Relaxed structures from a DFT study of interstitial O near the interface of orthorhombic Hf0.5Zr0.5O2(100) on amorphous Al2O3

They can include metastable forms and reference structures, such as a clean host or a free molecule. Learned potentials proposed many of the starting structures, and made any amorphous part.

A periodic cell (Al54Hf25O182Zr25, net moment 2 μB), relaxed in r2SCAN:
286
Lattice="11.3069 0 0 0.0483 11.343 0 0 0 24.4208" pbc="T T T"
O 7.109 3.963 0.025
O 6.193 1.598 0.075
O 3.613 8.186 0.108
O 7.508 8.71 0.123
O 4.485 10.781 0.091
O 1.379 3.415 0.158
O 4.691 4.487 0.218
O 8.615 6.128 0.154
O 10.076 10.087 0.376
O 9.001 2.184 0.51
O 11.124 6.46 0.514
O 1.815 10.99 0.518
Zr 6.427 11.098 0.936
Zr 1.91 1.656 1.13
Zr 8.862 4.255 1.142
Zr 4.138 6.392 1.052
Zr 11.099 8.332 1.23
Hf 5.54 3.043 1.449
Hf 1.07 5.074 1.412
Hf 9.877 0.619 1.542
Hf 7.546 7.218 1.504
Hf 3.254 9.735 1.457
O 3.787 1.823 1.79
O 8.173 10.949 1.963
O 10.649 4.045 2.069
O 1.554 8.591 2.059
O 5.93 6.166 2.225
O 9.443 7.92 2.415
O 0.416 1.135 2.49
O 7.311 3.409 2.547
O 2.795 5.637 2.521
O 5.097 10.206 2.457
O 6.068 1.214 2.686
O 3.872 7.995 2.727
O 1.633 3.394 2.773
O 8.37 5.671 2.795
O 10.589 10.26 2.843
O 0.376 6.402 3.101
O 7.103 8.536 3.112
O 2.648 10.936 3.116
O 9.398 1.756 3.219
O 4.878 3.934 3.211
Zr 4.357 0.638 3.713
Zr 8.816 9.659 3.706
Zr 11.149 2.892 3.777
Zr 2.119 7.426 3.785
Zr 6.594 5.125 3.863
Hf 7.559 1.841 4.065
Hf 3.073 4.08 4.105
Hf 9.884 6.365 4.073
Hf 5.334 8.647 4.084
Hf 0.807 10.898 4.088
O 3.176 2.016 4.615
O 0.945 8.86 4.638
O 7.714 11.111 4.612
O 10.004 4.336 4.658
O 5.442 6.605 4.697
O 0.151 1.276 5.125
O 2.415 5.817 5.125
O 9.22 8.091 5.094
O 4.691 10.382 5.099
O 6.941 3.526 5.177
O 5.8 1.301 5.356
O 1.315 3.544 5.401
O 8.094 5.832 5.392
O 3.557 8.121 5.374
O 10.356 10.372 5.41
O 8.838 2.015 5.826
O 4.351 4.282 5.84
O 11.127 6.557 5.816
O 6.632 8.836 5.815
O 2.088 11.077 5.831
Zr 1.958 1.785 6.406
Zr 8.757 4.077 6.423
Zr 4.223 6.353 6.403
Zr 11.007 8.631 6.391
Zr 6.512 10.899 6.378
Hf 9.991 0.62 6.715
Hf 5.503 2.866 6.739
Hf 0.959 5.127 6.725
Hf 7.779 7.413 6.724
Hf 3.256 9.694 6.725
O 3.8 1.686 7.289
O 10.592 3.945 7.298
O 6.08 6.279 7.271
O 1.542 8.568 7.273
O 8.319 10.819 7.308
O 0.47 1.098 7.727
O 7.266 3.397 7.749
O 2.731 5.644 7.714
O 5.045 10.185 7.746
O 9.536 7.944 7.781
O 6.168 1.129 8.019
O 8.465 5.663 8.008
O 3.892 7.934 7.985
O 10.651 10.2 7.992
O 1.631 3.374 8.057
O 9.425 1.719 8.501
O 4.904 3.952 8.497
O 0.377 6.24 8.455
O 7.184 8.506 8.504
O 2.699 10.784 8.523
Zr 4.42 0.567 9.036
Zr 6.634 5.146 9.024
Zr 2.102 7.364 9
Zr 11.144 2.842 9.086
Zr 8.877 9.733 9.072
Hf 5.367 8.509 9.335
Hf 0.817 10.797 9.273
Hf 7.619 1.813 9.425
Hf 3.099 3.982 9.385
Hf 9.901 6.405 9.379
O 5.341 6.502 9.844
O 0.819 8.725 9.82
O 3.197 1.946 9.926
O 10.111 4.372 10.014
O 7.653 11.081 10.012
O 0.262 1.182 10.297
O 7.104 3.589 10.297
O 2.453 5.718 10.26
O 4.817 10.245 10.373
O 9.297 8.15 10.454
O 8.083 5.903 10.571
O 10.287 10.467 10.622
O 5.824 1.408 10.688
O 3.476 8.07 10.663
O 1.352 3.441 10.75
O 6.692 8.751 11.112
O 8.914 2.005 11.155
O 4.417 4.263 11.24
O 11.114 6.608 11.204
O 1.792 10.667 11.2
Zr 1.975 1.375 11.555
Zr 4.047 6.294 11.64
Zr 11.122 8.803 11.645
Zr 8.628 4.145 11.651
Zr 6.392 10.905 11.758
O 3.945 0.237 11.89
Hf 0.788 5.013 11.886
Hf 8.027 7.417 12.017
Hf 3.353 9.574 12.136
Hf 10.007 0.614 12.189
Hf 5.269 2.717 12.251
O 5.966 6.997 12.301
O 10.441 4.111 12.666
O 2.325 5.932 12.742
O 8.4 10.688 12.702
O 3.311 2.217 12.811
O 1.496 8.532 12.847
O 0.407 1.632 12.93
O 7.059 3.407 12.948
O 8.331 5.712 13.119
O 9.741 8.108 13.155
O 11.069 10.365 13.18
O 6.136 0.961 13.266
O 5.263 9.741 13.277
O 3.831 7.689 13.425
O 9.398 1.993 13.91
O 1.31 3.938 13.947
Al 5.662 7.931 13.895
O 7.461 8.257 13.891
Al 10.961 2.971 13.955
O 2.853 10.433 13.956
Al 2.097 7.167 14.078
Al 8.71 9.56 14.091
O 4.425 3.867 14.187
Al 1.174 9.923 14.243
Al 2.851 3.053 14.261
Al 7.878 2.758 14.361
O 0.307 6.404 14.521
O 5.935 6.149 14.691
Al 7.691 5.798 14.764
Al 10.2 7.403 14.789
Al 6.413 0.349 14.885
Al 4.21 9.964 15.056
Al 4.489 5.265 15.2
O 1.58 8.444 15.33
O 7.802 10.584 15.29
O 8.048 4.178 15.426
Al 0.909 4.983 15.44
O 2.756 5.853 15.375
O 10.047 9.092 15.447
O 6.982 1.848 15.527
O 5.258 8.531 15.532
O 2.315 2.205 15.606
O 10.763 3.878 15.608
O 0.778 11.017 15.67
O 5.015 0.001 15.832
O 8.942 6.622 15.763
Al 1.652 0.962 16.526
O 3.237 9.957 16.569
Al 11.024 10.008 16.633
Al 9.332 4.015 16.666
O 4.468 4.95 16.946
Al 6.123 8.174 17.028
Al 2.207 8.662 16.985
Al 8.22 10.324 16.987
Al 7.307 2.007 17.221
O 1.161 5.241 17.242
O 9.053 2.356 17.295
O 6.657 6.472 17.391
O 7.861 8.651 17.357
Al 2.922 5.681 17.471
O 9.815 10.938 17.48
Al 4.334 11.031 17.52
Al 8.56 6.905 17.687
O 7.293 0.311 17.773
O 0.462 1.429 17.767
O 3.087 7.399 17.791
O 0.718 9.199 17.848
O 2.786 0.676 17.866
Al 5.947 4.882 17.913
O 5.349 9.448 17.945
O 6.419 3.228 17.957
O 8.953 5.096 18.006
Al 10.105 1.246 18.207
O 10.332 7.162 18.27
Al 0.216 5.864 18.616
O 5.051 0.314 19.027
Al 1.635 1.111 19.189
O 3.102 5.358 19.296
Al 0.039 8.351 19.326
Al 6.884 0.116 19.487
O 1.209 7.011 19.509
Al 4.985 9.246 19.626
O 5.849 4.98 19.673
O 7.967 6.838 19.719
O 10.166 2.116 19.785
O 1.652 2.864 19.756
O 10.831 4.742 19.781
Al 3.052 7.255 19.767
O 3.207 9.225 19.843
O 4.982 7.504 19.869
Al 9.021 5.15 19.962
O 0.518 11.21 19.99
O 8.732 0.175 20.067
O 9.82 8.923 20.141
Al 3.033 3.899 20.243
O 4.429 2.855 20.312
O 8.102 3.71 20.319
O 6.78 1.645 20.378
Al 0.056 3.208 20.419
Al 6.252 3.398 20.437
Al 6.297 6.491 20.353
O 6.407 10.024 20.369
O 2.751 0.568 20.523
Al 4.433 1.104 20.461
Al 8.571 1.981 20.651
Al 10.231 10.616 20.666
Al 2.042 10.263 20.754
O 0.818 8.956 20.981
Al 8.897 7.718 21.147
O 9.303 6.008 21.567
O 3.032 7.183 21.804
O 2.5 4.308 21.937
O 4.995 0.317 21.976
O 0.194 2.762 22.124
O 6.412 6.278 22.085
O 7.736 8.725 22.05
Al 6.315 10.314 22.115
O 6.189 3.546 22.259
O 8.71 2.078 22.418
O 0.457 6.361 22.44
Al 0.268 8.12 22.414
O 2.775 10.112 22.422
O 10.29 10.584 22.416
Al 2.119 5.913 22.644
O 5.288 8.91 22.56
Al 3.583 8.566 22.803
Al 1.774 2.989 22.911
O 9.863 8.001 22.903
Al 3.633 0.152 23.115
Al 6.582 7.799 23.123
Al 10.049 6.01 23.293
O 2.724 1.615 23.386
Al 7.233 2.509 23.351
Al 10.168 2.473 23.43
Al 6.04 4.996 23.399
Al 8.845 9.598 23.409
O 7.435 10.889 23.385
O 10.029 4.234 23.77
O 0.816 8.944 23.833
Al 0.251 10.687 23.817
O 11.148 1.103 24.228
O 5.914 6.696 24.338
O 2.411 5.845 24.373

A periodic cell (Al54Hf25O182Zr25, charge -2), relaxed in r2SCAN:
286
Lattice="11.3069 0 0 0.0483 11.343 0 0 0 24.4208" pbc="T T T"
O 7.107 3.964 0.031
O 6.183 1.6 0.077
O 3.613 8.186 0.117
O 7.53 8.682 0.109
O 4.477 10.779 0.09
O 1.379 3.41 0.152
O 4.686 4.484 0.214
O 8.618 6.113 0.157
O 10.079 10.075 0.387
O 8.974 2.172 0.495
O 11.124 6.448 0.506
O 1.806 10.988 0.522
Zr 6.411 11.112 0.955
Zr 1.903 1.655 1.139
Zr 4.139 6.393 1.065
Zr 8.86 4.247 1.155
Zr 11.098 8.312 1.242
Hf 1.075 5.068 1.422
Hf 5.533 3.046 1.458
Hf 7.548 7.21 1.511
Hf 3.248 9.739 1.47
Hf 9.868 0.616 1.558
O 3.781 1.823 1.779
O 8.162 10.947 1.954
O 10.654 4.035 2.058
O 1.551 8.595 2.061
O 5.931 6.151 2.219
O 9.44 7.917 2.414
O 0.413 1.135 2.495
O 7.305 3.408 2.548
O 2.796 5.638 2.526
O 5.09 10.213 2.458
O 6.057 1.219 2.693
O 3.867 8 2.732
O 1.633 3.393 2.769
O 8.37 5.667 2.79
O 10.564 10.28 2.868
O 0.375 6.41 3.082
O 7.092 8.539 3.094
O 2.638 10.938 3.124
O 9.387 1.765 3.209
O 4.868 3.932 3.209
Zr 4.35 0.638 3.739
Zr 8.796 9.662 3.73
Zr 11.153 2.886 3.793
Zr 2.118 7.438 3.804
Zr 6.591 5.119 3.877
Hf 7.554 1.84 4.089
Hf 3.07 4.083 4.123
Hf 9.89 6.361 4.079
Hf 5.333 8.656 4.103
Hf 0.797 10.9 4.119
O 3.168 2.017 4.614
O 9.999 4.331 4.642
O 0.939 8.862 4.635
O 7.708 11.119 4.611
O 5.436 6.608 4.687
O 0.136 1.279 5.133
O 2.414 5.829 5.127
O 9.216 8.089 5.083
O 4.678 10.389 5.099
O 6.926 3.523 5.178
O 5.796 1.298 5.37
O 1.312 3.553 5.391
O 8.096 5.819 5.372
O 3.559 8.135 5.387
O 10.359 10.367 5.44
O 8.833 2.01 5.822
O 4.337 4.279 5.839
O 11.13 6.559 5.798
O 6.639 8.849 5.786
O 2.077 11.08 5.857
Zr 1.953 1.796 6.44
Zr 8.75 4.071 6.433
Zr 4.228 6.361 6.42
Zr 10.999 8.632 6.43
Zr 6.485 10.913 6.431
Hf 0.967 5.138 6.736
Hf 7.794 7.412 6.7
Hf 9.963 0.609 6.761
Hf 5.461 2.841 6.785
Hf 3.25 9.705 6.765
O 3.768 1.671 7.297
O 10.59 3.972 7.28
O 6.082 6.288 7.253
O 1.538 8.575 7.272
O 8.291 10.834 7.322
O 0.465 1.09 7.745
O 7.251 3.399 7.743
O 2.744 5.66 7.722
O 5.022 10.201 7.742
O 9.542 7.915 7.755
O 1.617 3.41 8.038
O 8.462 5.659 7.987
O 3.902 7.942 7.991
O 10.588 10.195 8.039
O 6.116 1.147 8.072
O 0.396 6.246 8.444
O 7.193 8.497 8.402
O 9.419 1.783 8.479
O 4.9 3.99 8.483
O 2.669 10.742 8.624
Zr 6.644 5.154 9.024
Zr 2.124 7.38 9.035
Zr 11.146 2.87 9.093
Zr 4.356 0.526 9.227
Zr 8.784 9.699 9.176
Hf 5.436 8.48 9.328
Hf 0.751 10.789 9.31
Hf 7.606 1.866 9.41
Hf 3.104 4.038 9.394
Hf 9.923 6.393 9.375
O 5.361 6.501 9.847
O 0.813 8.716 9.802
O 3.146 2.045 9.858
O 10.077 4.372 9.994
O 7.734 11.223 9.971
O 0.21 1.206 10.31
O 7.087 3.621 10.31
O 2.452 5.757 10.283
O 5.018 10.151 10.319
O 9.392 8.1 10.422
O 8.083 5.918 10.553
O 5.827 1.417 10.71
O 1.319 3.481 10.726
O 3.488 8.107 10.682
O 10.238 10.46 10.652
O 7.017 8.928 10.937
O 8.918 2.05 11.171
O 4.413 4.278 11.23
O 11.164 6.597 11.198
O 1.523 10.606 11.309
O 3.669 0.257 11.459
Zr 1.975 1.395 11.533
Zr 8.625 4.172 11.665
Zr 4.106 6.331 11.692
Zr 11.151 8.814 11.655
Zr 6.503 10.874 11.699
Hf 0.825 5.035 11.907
Hf 7.954 7.454 11.978
Hf 3.342 9.716 12.03
Hf 10.037 0.648 12.164
Hf 5.246 2.711 12.252
O 5.942 6.952 12.314
O 10.457 4.128 12.661
O 8.411 10.768 12.695
O 3.284 2.282 12.79
O 2.357 5.922 12.784
O 1.481 8.522 12.88
O 0.408 1.634 12.955
O 7.049 3.404 12.952
O 8.339 5.718 13.125
O 9.734 8.104 13.134
O 6.055 0.932 13.234
O 5.228 9.765 13.191
O 10.967 10.349 13.273
O 3.842 7.659 13.519
O 7.46 8.326 13.835
O 9.403 2.02 13.92
Al 5.668 7.904 13.862
O 2.849 10.454 13.912
Al 10.961 2.986 13.951
O 1.308 3.941 13.987
Al 8.788 9.596 14.034
Al 2.114 7.185 14.085
O 4.432 3.888 14.213
Al 1.175 9.921 14.218
Al 2.86 3.069 14.262
Al 7.876 2.761 14.352
O 0.299 6.407 14.537
Al 6.421 0.331 14.835
Al 7.687 5.776 14.753
O 5.964 6.165 14.798
Al 10.174 7.39 14.763
Al 4.223 9.954 14.979
Al 4.499 5.288 15.215
O 1.564 8.449 15.345
O 7.847 10.602 15.256
O 8.037 4.166 15.437
O 2.747 5.849 15.431
O 6.981 1.829 15.503
Al 0.904 4.994 15.452
O 5.324 8.576 15.498
O 10.037 9.06 15.48
O 2.369 2.192 15.613
O 10.759 3.89 15.621
O 0.797 11.006 15.674
O 8.927 6.61 15.766
O 5.084 11.323 15.806
Al 1.678 0.949 16.507
O 3.266 9.931 16.525
Al 11.05 9.976 16.62
Al 9.325 4.02 16.661
Al 8.26 10.317 16.942
O 4.475 4.951 16.968
Al 6.148 8.176 16.994
Al 2.223 8.66 16.976
Al 7.309 1.991 17.194
O 9.058 2.353 17.276
O 1.152 5.225 17.265
O 6.663 6.488 17.448
O 7.878 8.658 17.355
Al 2.918 5.676 17.458
O 9.85 10.933 17.475
Al 4.357 11.001 17.48
Al 8.562 6.903 17.677
O 7.329 0.295 17.762
O 0.493 1.441 17.755
O 3.075 7.392 17.809
O 2.793 0.627 17.857
O 6.44 3.222 17.943
Al 5.961 4.878 17.912
O 0.738 9.191 17.862
O 5.349 9.418 17.942
O 8.951 5.091 18.016
Al 10.132 1.252 18.156
O 10.334 7.151 18.284
Al 0.214 5.85 18.63
O 5.069 0.313 18.989
Al 1.654 1.088 19.176
O 3.098 5.346 19.302
Al 0.046 8.341 19.329
Al 6.893 0.092 19.468
O 1.203 6.992 19.534
Al 4.983 9.216 19.616
O 5.862 4.961 19.679
O 7.975 6.831 19.739
O 10.16 2.078 19.763
O 1.657 2.839 19.763
O 10.829 4.715 19.786
Al 3.048 7.237 19.768
O 3.209 9.207 19.848
O 4.975 7.482 19.889
Al 9.021 5.138 19.965
O 0.53 11.205 19.997
O 8.711 0.139 20.113
O 9.831 8.913 20.149
Al 3.033 3.886 20.244
O 4.433 2.843 20.315
O 8.112 3.689 20.323
Al 4.457 1.087 20.438
O 6.774 1.629 20.362
Al 0.05 3.172 20.407
Al 6.26 3.384 20.444
Al 6.303 6.478 20.351
O 6.388 10.013 20.363
O 2.775 0.549 20.508
Al 8.566 1.951 20.645
Al 10.236 10.608 20.672
Al 2.051 10.252 20.755
O 0.825 8.95 20.988
Al 8.904 7.707 21.153
O 9.31 5.994 21.573
O 3.034 7.175 21.818
O 2.497 4.297 21.939
O 5.004 0.308 21.97
O 7.738 8.723 22.043
O 0.187 2.741 22.117
O 6.419 6.267 22.086
Al 6.324 10.302 22.112
O 6.201 3.532 22.266
O 8.711 2.062 22.411
O 0.46 6.352 22.442
Al 0.271 8.112 22.419
O 2.782 10.105 22.422
O 10.3 10.577 22.424
O 5.293 8.901 22.569
Al 2.121 5.903 22.652
Al 3.589 8.56 22.813
Al 1.767 2.976 22.907
O 9.863 7.993 22.898
Al 3.641 0.15 23.107
Al 6.59 7.789 23.123
Al 10.052 5.995 23.299
O 2.717 1.603 23.374
Al 7.252 2.503 23.373
Al 10.161 2.46 23.43
Al 6.038 4.988 23.404
Al 8.845 9.59 23.419
O 7.431 10.877 23.393
O 10.026 4.218 23.768
O 0.817 8.934 23.838
Al 0.249 10.678 23.833
O 11.138 1.099 24.238
O 5.909 6.692 24.335
O 2.413 5.841 24.379

A periodic cell (Al54Hf25O182Zr25, charge -1, net moment 1 μB), relaxed in r2SCAN:
286
Lattice="11.3069 0 0 0.0483 11.343 0 0 0 24.4208" pbc="T T T"
O 7.11 3.965 0.028
O 6.189 1.601 0.075
O 3.612 8.186 0.111
O 7.52 8.698 0.115
O 4.482 10.78 0.089
O 1.379 3.411 0.156
O 4.69 4.488 0.216
O 8.618 6.121 0.156
O 10.079 10.08 0.38
O 8.989 2.178 0.502
O 11.126 6.454 0.51
O 1.813 10.989 0.515
Zr 6.422 11.106 0.944
Zr 1.91 1.654 1.133
Zr 8.864 4.252 1.149
Zr 4.14 6.394 1.057
Zr 11.102 8.322 1.235
Hf 1.074 5.072 1.417
Hf 9.876 0.618 1.547
Hf 5.54 3.048 1.453
Hf 7.549 7.215 1.506
Hf 3.254 9.738 1.461
O 3.788 1.827 1.784
O 8.171 10.95 1.955
O 10.654 4.041 2.063
O 1.555 8.596 2.06
O 5.933 6.159 2.221
O 9.445 7.92 2.414
O 0.418 1.136 2.489
O 7.312 3.411 2.547
O 2.799 5.639 2.524
O 5.097 10.212 2.457
O 6.068 1.219 2.685
O 3.872 7.999 2.726
O 1.635 3.397 2.773
O 8.373 5.672 2.792
O 10.58 10.269 2.853
O 0.379 6.408 3.091
O 7.101 8.54 3.099
O 2.648 10.942 3.113
O 9.399 1.763 3.211
O 4.878 3.935 3.21
Zr 4.357 0.644 3.722
Zr 8.812 9.659 3.714
Zr 11.155 2.891 3.783
Zr 2.121 7.433 3.794
Zr 6.595 5.131 3.87
Hf 7.563 1.847 4.07
Hf 3.076 4.087 4.114
Hf 9.89 6.368 4.077
Hf 5.337 8.656 4.089
Hf 0.808 10.898 4.1
O 3.175 2.022 4.611
O 10.009 4.337 4.65
O 0.947 8.861 4.637
O 7.721 11.121 4.605
O 5.443 6.615 4.689
O 0.151 1.279 5.125
O 2.417 5.827 5.127
O 9.224 8.095 5.088
O 4.693 10.391 5.099
O 6.944 3.532 5.175
O 5.803 1.309 5.35
O 1.319 3.55 5.401
O 8.103 5.832 5.381
O 3.562 8.131 5.377
O 10.368 10.371 5.425
O 8.842 2.018 5.822
O 4.353 4.293 5.832
O 11.134 6.56 5.808
O 6.641 8.848 5.792
O 2.094 11.082 5.828
Zr 1.955 1.789 6.415
Zr 8.767 4.083 6.427
Zr 4.23 6.369 6.415
Zr 11.009 8.633 6.414
Zr 6.515 10.91 6.384
Hf 9.983 0.617 6.732
Hf 5.505 2.878 6.741
Hf 0.97 5.138 6.736
Hf 7.784 7.42 6.716
Hf 3.263 9.702 6.744
O 6.089 6.265 7.248
O 3.8 1.699 7.277
O 10.601 3.963 7.293
O 1.546 8.583 7.279
O 8.315 10.821 7.304
O 0.47 1.097 7.727
O 7.27 3.412 7.744
O 2.746 5.656 7.718
O 5.055 10.206 7.749
O 9.539 7.939 7.767
O 6.171 1.153 8.006
O 8.472 5.669 7.997
O 3.908 7.954 7.997
O 10.626 10.201 8.02
O 1.633 3.385 8.058
O 0.39 6.259 8.448
O 7.179 8.502 8.448
O 9.431 1.756 8.484
O 4.907 3.96 8.49
O 2.695 10.8 8.516
Zr 4.424 0.587 9.035
Zr 6.643 5.159 9.02
Zr 2.128 7.371 9.024
Zr 11.147 2.852 9.094
Zr 8.833 9.725 9.113
Hf 0.813 10.791 9.283
Hf 7.629 1.854 9.418
Hf 3.108 3.993 9.399
Hf 9.912 6.406 9.378
Hf 5.406 8.536 9.387
O 5.368 6.524 9.837
O 0.838 8.729 9.831
O 3.186 1.951 9.915
O 10.103 4.379 10.003
O 7.696 11.176 9.976
O 0.249 1.182 10.299
O 7.098 3.613 10.306
O 2.449 5.722 10.263
O 9.315 8.126 10.433
O 4.79 10.278 10.372
O 8.076 5.915 10.556
O 10.281 10.457 10.634
O 5.819 1.421 10.665
O 1.347 3.445 10.75
O 3.507 8.075 10.684
O 6.796 8.909 11.011
O 8.926 2.034 11.154
O 4.41 4.245 11.221
O 11.14 6.605 11.199
O 1.795 10.681 11.198
Zr 1.975 1.382 11.555
Zr 11.1 8.789 11.649
Zr 8.628 4.178 11.662
Zr 4.106 6.294 11.671
Zr 6.424 10.891 11.713
O 3.929 0.27 11.9
Hf 0.817 5.027 11.892
Hf 7.896 7.449 11.975
Hf 3.361 9.588 12.141
Hf 10.008 0.623 12.178
Hf 5.271 2.701 12.238
O 5.912 6.879 12.353
O 10.454 4.124 12.659
O 8.409 10.713 12.699
O 3.305 2.24 12.808
O 2.352 5.926 12.763
O 1.483 8.531 12.848
O 0.407 1.636 12.931
O 7.054 3.412 12.945
O 8.331 5.729 13.113
O 9.697 8.111 13.131
O 6.149 0.961 13.248
O 11.062 10.363 13.179
O 5.252 9.741 13.259
O 3.806 7.719 13.47
O 9.4 1.999 13.906
Al 10.959 2.979 13.946
Al 5.641 7.872 13.893
O 7.426 8.267 13.864
O 1.312 3.936 13.964
O 2.842 10.439 13.959
Al 2.096 7.173 14.078
Al 8.699 9.552 14.064
O 4.425 3.868 14.207
Al 1.167 9.915 14.232
Al 7.868 2.741 14.347
Al 2.854 3.054 14.27
O 0.294 6.404 14.513
Al 7.679 5.773 14.749
O 5.944 6.141 14.812
Al 10.163 7.384 14.751
Al 6.409 0.334 14.86
Al 4.216 9.945 15.03
Al 4.491 5.253 15.231
O 1.564 8.439 15.335
O 7.802 10.575 15.277
O 8.047 4.157 15.418
Al 0.902 4.99 15.44
O 2.749 5.848 15.403
O 10.033 9.071 15.436
O 6.978 1.83 15.521
O 5.271 8.531 15.527
O 2.33 2.18 15.604
O 10.761 3.881 15.608
O 0.769 11.002 15.669
O 8.921 6.609 15.759
O 5.066 11.329 15.821
Al 1.655 0.94 16.517
O 3.243 9.94 16.556
Al 11.018 9.979 16.617
Al 9.326 4.01 16.657
O 4.451 4.928 16.977
Al 6.124 8.161 17.019
Al 2.204 8.656 16.98
Al 8.221 10.315 16.97
Al 7.305 1.998 17.211
O 1.145 5.235 17.249
O 9.054 2.349 17.285
O 7.862 8.645 17.352
Al 2.907 5.676 17.471
O 6.649 6.475 17.452
O 9.818 10.925 17.472
Al 4.339 11.014 17.504
Al 8.553 6.895 17.68
O 7.302 0.302 17.771
O 0.469 1.425 17.76
O 3.074 7.393 17.802
O 0.714 9.19 17.848
O 2.783 0.651 17.862
Al 5.94 4.875 17.924
O 5.348 9.433 17.946
O 6.428 3.224 17.955
O 8.954 5.087 18.006
Al 10.111 1.238 18.184
O 10.322 7.156 18.275
Al 0.203 5.856 18.62
O 5.053 0.312 19.012
Al 1.637 1.098 19.181
O 3.088 5.353 19.305
Al 11.34 8.344 19.324
Al 6.882 0.103 19.48
O 1.196 7.001 19.518
Al 4.98 9.23 19.623
O 5.843 4.965 19.687
O 7.97 6.827 19.735
O 10.16 2.096 19.773
O 1.65 2.851 19.756
O 10.825 4.728 19.785
Al 3.042 7.246 19.769
O 3.203 9.216 19.846
O 4.973 7.492 19.882
Al 9.017 5.142 19.965
O 0.517 11.204 19.991
O 8.72 0.157 20.085
O 9.819 8.916 20.146
Al 3.028 3.891 20.245
O 4.425 2.846 20.317
O 8.102 3.699 20.321
O 6.775 1.635 20.375
Al 0.049 3.19 20.412
Al 6.251 3.388 20.445
Al 6.296 6.482 20.351
O 6.394 10.017 20.368
O 2.754 0.558 20.517
Al 4.435 1.093 20.451
Al 8.566 1.966 20.647
Al 10.229 10.609 20.668
Al 2.041 10.256 20.754
O 0.816 8.951 20.983
Al 8.898 7.708 21.152
O 9.306 5.997 21.574
O 3.028 7.179 21.811
O 2.496 4.3 21.939
O 4.994 0.311 21.973
O 7.736 8.723 22.047
O 0.189 2.751 22.119
O 6.413 6.273 22.086
Al 6.315 10.309 22.115
O 6.193 3.538 22.265
O 8.711 2.07 22.414
O 0.458 6.354 22.441
Al 0.268 8.114 22.414
O 2.775 10.107 22.421
O 10.291 10.58 22.419
Al 2.119 5.906 22.648
O 5.288 8.905 22.564
Al 3.583 8.562 22.806
Al 1.768 2.982 22.909
O 9.862 7.996 22.9
Al 3.633 0.149 23.112
Al 6.585 7.795 23.122
Al 10.051 6.001 23.296
O 2.72 1.609 23.38
Al 7.243 2.507 23.362
Al 10.164 2.466 23.429
Al 6.04 4.993 23.401
Al 8.845 9.594 23.412
O 7.432 10.884 23.387
O 10.029 4.225 23.77
O 0.816 8.938 23.833
Al 0.25 10.681 23.822
O 11.144 1.099 24.23
O 5.914 6.695 24.337
O 2.413 5.843 24.376
